Computed values

a-Al₂O₃ with a surface OH coverage of 7.2 per nm², reaction C6H6N* + H* → aniline at a full inhibitor layer of aniline (bound by aniline + OH* → C6H6N* + H2O; 4.5 per nm²), 1.11 nm² of surface per supercell; transition-state theory on optB88-vdW//r2SCAN+rVV10 (remark: r2SCAN+rVV10 missed its lab check on layers' densities and losses; one patch of a glass that a learned potential made; the slab has a lower form); Arrhenius parameter Ea for the forward rate constant at 250 °C: 0.10 eV; log10[k₊ (s⁻¹)] for the forward reaction at 250 °C: 11.8; decadic logarithm of the reverse reaction rate constant, k in s⁻¹, at 250 °C: 7.5; EA (Arrhenius) for volatile product desorption at 250 °C: 1.70 eV; log10[k_des(product) (s⁻¹)] at 250 °C: 2.4
a-SiO₂ with a surface OH coverage of 4.1 per nm², reaction C3H9OSi* + H* → C3H10OSi at a full inhibitor layer of (diethylamino)trimethylsilane (bound by SiMe3(NEt2) + H* → SiC3H9* + C4H11N; 2.8 per nm²), 1.45 nm² of surface per supercell; transition-state theory on HSE06-D3(BJ)//r2SCAN+rVV10 (remark: r2SCAN+rVV10 missed its lab check on layers' densities and losses; a lower path may exist; an unconfirmed saddle; one patch of a glass that a learned potential made; the slab has a lower form; with estimated vibrations); Arrhenius parameter Ea for the forward rate constant at 250 °C: 1.63 eV; log10[k₊ (s⁻¹)] for the forward reaction at 250 °C: -2.2; decadic logarithm of the reverse reaction rate constant, k in s⁻¹, at 250 °C: 11.3